Relaxed structures from a DFT study of a recoiling Se atom in WSe2; 2H polytype, bonded to 3 W, 150-atom cell at 0 K, at r2SCAN+rVV10's lattice, towards that neighbour, 3° from pointing at a bonded neighbour, 46° from the c axis, on a line that passes 0.1 Å from the W atom 2.5 Å ahead

They can include metastable forms, forms that only their symmetry keeps from distorting, and reference structures, such as a clean host or a free molecule. Many lattices were held, and may come from another functional. Learned potentials proposed many of the starting structures, and made any amorphous part.

A supercell after a recoil (100 Se and 50 W atoms), relaxed in r2SCAN:
150
Lattice="6.6108 5.7251 -13.1797 1.6527 8.5876 13.1797 16.5269 0 0" pbc="T T T"
Se 14.787 6.629 -11.453
Se 8.164 6.633 -11.414
Se 11.471 6.629 -11.441
Se 18.101 6.631 -11.436
Se 21.403 6.627 -11.41
W 8.177 4.716 -9.769
W 11.485 4.717 -9.783
W 14.791 4.718 -9.791
W 18.094 4.715 -9.782
W 21.396 4.709 -9.768
W 9.826 7.572 -9.754
W 13.132 7.58 -9.786
W 16.436 7.581 -9.783
W 19.741 7.58 -9.754
W 23.044 7.551 -9.709
Se 6.525 3.748 -8.114
Se 9.836 3.757 -8.119
Se 13.141 3.767 -8.122
Se 16.441 3.766 -8.122
Se 19.74 3.753 -8.111
Se 8.19 6.605 -8.075
Se 11.493 6.618 -8.112
Se 14.783 6.621 -8.126
Se 18.079 6.619 -8.108
Se 21.376 6.6 -8.08
Se 16.268 7.733 -5.066
Se 5.062 4.771 -4.968
Se 19.875 7.734 -4.995
Se 14.768 10.529 -4.952
Se 8.271 4.765 -4.882
Se 11.56 4.762 -4.875
Se 6.594 7.624 -4.876
Se 9.882 7.614 -4.868
Se 13.135 7.622 -4.888
Se 8.231 10.478 -4.871
Se 11.505 10.461 -4.897
Se 21.486 10.511 -4.89
Se 18.133 10.55 -4.919
Se 14.921 4.748 -4.808
Se 18.302 4.841 -4.551
W 3.701 3.473 -3.493
W 18.084 7.199 -3.506
W 6.627 3.786 -3.257
W 16.401 9.61 -3.299
W 19.811 9.575 -3.272
W 9.906 3.808 -3.212
W 13.199 3.814 -3.203
W 8.218 6.681 -3.21
W 11.536 6.665 -3.203
W 14.809 6.711 -3.234
W 6.591 9.503 -3.217
W 9.879 9.523 -3.209
W 13.172 9.545 -3.237
W 16.533 3.82 -3.05
W 19.162 5.344 -2.168
Se 3.355 1.801 -1.625
Se 6.585 1.839 -1.614
Se 9.895 1.89 -1.554
Se 8.226 4.744 -1.561
Se 6.517 7.581 -1.63
Se 13.174 7.654 -1.553
Se 16.463 7.731 -1.631
Se 11.532 10.476 -1.554
Se 14.817 10.512 -1.571
Se 18.106 10.509 -1.622
Se 21.442 10.479 -1.572
Se 16.528 1.799 -1.529
Se 13.205 1.899 -1.539
Se 4.926 4.627 -1.501
Se 11.538 4.759 -1.535
Se 14.777 4.828 -1.532
Se 9.88 7.616 -1.542
Se 19.704 7.683 -1.524
Se 8.226 10.476 -1.542
Se 17.634 4.469 -0.724
Se 6.513 3.764 1.73
Se 9.831 3.766 1.731
Se 4.86 6.619 1.735
Se 8.173 6.628 1.715
Se 11.491 6.623 1.734
Se 6.522 9.487 1.719
Se 9.832 9.491 1.72
Se 13.14 9.485 1.733
Se 16.441 9.479 1.74
Se 19.743 9.479 1.734
Se 18.098 12.349 1.727
Se 21.403 12.349 1.736
Se 8.177 12.36 1.737
Se 11.479 12.358 1.734
Se 14.789 12.351 1.728
Se 3.207 3.755 1.773
Se 13.141 3.765 1.765
Se 14.791 6.611 1.764
Se 18.083 6.619 1.774
Se 16.386 3.728 1.86
W 4.87 4.715 3.409
W 8.172 4.721 3.387
W 11.477 4.719 3.406
W 18.081 4.71 3.446
W 6.524 7.58 3.385
W 9.829 7.583 3.383
W 13.135 7.583 3.407
W 16.435 7.582 3.425
W 19.744 7.58 3.411
W 8.178 10.441 3.386
W 11.483 10.444 3.39
W 14.79 10.445 3.396
W 18.093 10.443 3.396
W 21.398 10.437 3.395
W 14.759 4.724 3.466
Se 8.178 6.631 5.045
Se 6.531 9.484 5.049
Se 9.83 9.488 5.049
Se 3.226 3.759 5.089
Se 6.529 3.762 5.059
Se 9.817 3.768 5.055
Se 13.102 3.759 5.099
Se 16.429 3.755 5.125
Se 4.879 6.629 5.062
Se 11.472 6.635 5.06
Se 14.777 6.648 5.098
Se 18.094 6.633 5.089
Se 13.133 9.498 5.059
Se 16.442 9.503 5.069
Se 19.743 9.492 5.062
Se 4.918 10.227 8.117
Se 6.585 7.531 8.23
Se 3.252 7.569 8.293
Se 9.9 7.629 8.261
Se 13.217 7.646 8.29
Se 16.515 7.636 8.303
Se 8.286 10.438 8.268
Se 11.573 10.493 8.294
Se 14.874 10.498 8.307
Se 18.185 10.551 8.37
W 4.937 6.637 9.943
W 8.229 6.662 9.925
W 11.539 6.702 9.936
W 6.607 9.401 9.886
W 3.301 9.474 9.947
W 9.919 9.508 9.94
W 1.622 6.658 9.975
W 14.861 6.68 9.961
W 13.213 9.539 9.966
W 16.515 9.527 9.975
Se 3.296 7.584 11.626
Se 6.595 7.575 11.611
Se 9.887 7.617 11.607
Se 13.194 7.625 11.621
Se 16.5 7.615 11.642
